- reaction Rh(C2H4)2(acac)* → Rh(CH3C(O)CHC(CH2)O)(C2H4)2* + H* on Rh(211) precovered with 7.9 O per nm², 1.78 nm² cell, acac: acetylacetonate: RPBE//rev-vdW-DF2 (remark: the surface itself rearranges; any barrier to entering the layer is left out) energy of the transition state relative to the gas-phase reactant 2.24 eV
- reaction Ru(C6H6)(chd)* → Ru(chd)* + C6H6* on Ru(10-15) precovered with 1.2 chd per nm², 1.69 nm² cell, chd: 1,3-cyclohexadiene: rev-vdW-DF2 (remark: this method missed its lab check on clean surfaces' barriers; DFT didn't follow the whole path) energy of the transition state relative to the gas-phase reactant -3.06 eV
- reaction Mo(CH2CHCH2)Cp(CO)2* → Mo(CH2CHCH2)(CO)2* + (Cp)* on Mo(321) precovered with 1.8 (Cp) per nm², slab area 1.67 × 10⁻¹⁴ cm² per cell: rev-vdW-DF2 (remark: this method missed its lab check on clean surfaces' barriers; the barrier may be far too high, as the path may not begin at the reactant's lowest pose; a lower path, on which other bonds change too, may exist; only an estimate, as no saddle converged) energy of the transition state relative to the gas-phase reactant -0.34 eV